{"compound": "monoclinic Pb₅AuCl₁₂", "space_group": "C2/m", "system": "Mössbauer hyperfine parameters of 197Au", "method": "r2SCAN+rVV10", "gold quadrupole splitting Δ [mm/s]": 0.49, "electric field gradient (EFG) V_zz at gold nuclei [×10²¹ V/m²]": 4.49, "η of the EFG at Au": 0.39}
{"compound": "MnFe2Ni", "space_group": "I4/mmm", "method": "r2SCAN + SOC", "m_orb(Mn) for M ∥ c [Bohr magnetons]": 0.015, "m_orb(Fe) for M ∥ c [Bohr magnetons]": 0.054, "μ_orb of Mn (spins ∥ a) [Bohr magnetons]": 0.014, "μ_orb of Fe (spins ∥ a) [Bohr magnetons]": 0.051}
{"compound": "MgRhAu2", "space_group": "P4/mmm", "method": "DFT-r2SCAN", "electric field gradient (EFG) V_zz at gold nuclei [×10²¹ V/m²]": 15.2, "η of the EFG at Au": 0.36, "magnitude of C_Q(Au) [MHz]": 202, "highest zero-field quadrupole resonance frequency of the Au nuclei [MHz]": 103}
{"compound": "orthorhombic Ag₆AuSn", "space_group": "Pmm2", "method": "DFT-r2SCAN", "electric field gradient (EFG) V_zz at gold nuclei [×10²¹ V/m²]": 3.74, "η of the EFG at Au": 0.33, "magnitude of C_Q(Au) [MHz]": 49.5, "highest zero-field quadrupole resonance frequency of the Au nuclei [MHz]": 25.2}
{"compound": "tetragonal Ti₂Ir₂In", "space_group": "P4/mbm", "method": "DFT-r2SCAN", "electric field gradient (EFG) V_zz at iridium nuclei [×10²¹ V/m²]": 10.6, "η of the EFG at Ir": 0.35}
{"compound": "cubic Na₂Se(111)/perovskite KMgH₃(100)", "method": "r2SCAN+rVV10 with HSE06 band edges", "remark": "this method missed its lab check", "band offset VBM(Na₂Se) − VBM(KMgH₃) [eV]": 0.24}
{"compound": "Ba5SnTe6", "space_group": "C2/m", "system": "Ba vacancy, site 2a at 0 0 0, in the growth that favours it most", "method": "r2SCAN+rVV10 with HSE06 band edges", "remark": "further charges may be stable", "formation energy at the VBM for charge state +4 [eV]": 0.15, "formation energy at the VBM for charge state +3 [eV]": 0.57, "formation energy at the VBM for charge state +2 [eV]": 0.84}
{"compound": "tetragonal Ba₄BiSbO", "space_group": "I4mm", "method": "HSE06 + SOC", "intrinsic Seebeck coefficient along the a axis at 300 K [μV K⁻¹]": 43, "intrinsic Seebeck coefficient along the c axis at 300 K [μV K⁻¹]": -562}
{"compound": "F-43m InAs(110) on Pbca PdSe2(001)", "method": "r2SCAN+rVV10 with HSE06 band edges", "remark": "this method missed its lab check", "band offset VBM(InAs) − VBM(PdSe₂) [eV]": -0.06, "band offset CBM(InAs) − CBM(PdSe₂) [eV]": -0.38}
{"compound": "tetragonal CrGa₂", "space_group": "P4/mmm", "method": "r2SCAN + SOC", "m_orb(Cr) for M ∥ c [Bohr magnetons]": -0.016, "μ_orb of Cr (spins ∥ a) [Bohr magnetons]": -0.016}
{"compound": "tetragonal TiTaCo₂", "space_group": "P4/mmm", "method": "r2SCAN + SOC", "m_orb(Ti) for M ∥ c [Bohr magnetons]": 0.001, "m_orb(Ta) for M ∥ c [Bohr magnetons]": -0.060, "μ_orb of Ti (spins ∥ a) [Bohr magnetons]": -0.025, "μ_orb of Ta (spins ∥ a) [Bohr magnetons]": -0.076}
{"compound": "hexagonal MnFe₆Ge", "space_group": "P6̄m2", "method": "r2SCAN + SOC", "m_orb(Mn) for M ∥ c [Bohr magnetons]": 0.010, "μ_orb of Mn (spins ∥ a) [Bohr magnetons]": 0.011}
{"compound": "monoclinic Lu₂ZnO₄", "space_group": "C2/m", "system": "hole transport", "method": "HSE06 + SOC", "Seebeck coefficient at 900 K and a carrier concentration of 1e+18 cm⁻³ [μV K⁻¹]": 765, "Seebeck coefficient at 900 K and a carrier concentration of 1e+19 cm⁻³ [μV K⁻¹]": 567, "Seebeck coefficient at 900 K and a carrier concentration of 1e+20 cm⁻³ [μV K⁻¹]": 371, "Seebeck coefficient at 900 K and a carrier concentration of 1e+21 cm⁻³ [μV K⁻¹]": 191}
{"compound": "NaAuPo", "space_group": "Pnma", "method": "r2SCAN+rVV10", "magnitude of C_Q(Au) [MHz]": 465, "highest zero-field quadrupole resonance frequency of the Au nuclei [MHz]": 240}
{"compound": "tetragonal InAlSb₂", "space_group": "P4̄m2", "system": "point defect Va_Sb", "method": "DD-RSH-CAM", "remark": "further charges may be stable", "(+1/−1) transition level above the valence band [eV]": 0.67, "(+1/−1) transition level below the conduction band [eV]": 0.68, "(−1/−3) transition level above the valence band [eV]": 1.15, "(−1/−3) transition level below the conduction band [eV]": 0.19}
{"compound": "Hg2ReBr8", "space_group": "C2/m", "method": "r2SCAN+rVV10 shifted to the HSE06 gap", "RI at 589 nm (almost normal to the bc plane)": 2.42, "index of refraction along b at a wavelength of 589 nm": 2.46, "principal index of refraction at λ = 589 nm with vibration direction 4° from c": 2.65}